Calculated properties

With HSE06 hybrid DFT, we obtain for a missing In atom in glassy In$_{40}$O$_{60}$ (remark: this method failed its lab check; a learned potential made the glass) a σ of ε(-2/-3) − E$_{VBM}$ over sites of 0.14 eV and a σ of ε(-1/-3) − E$_{VBM}$ over sites of 0.13 eV.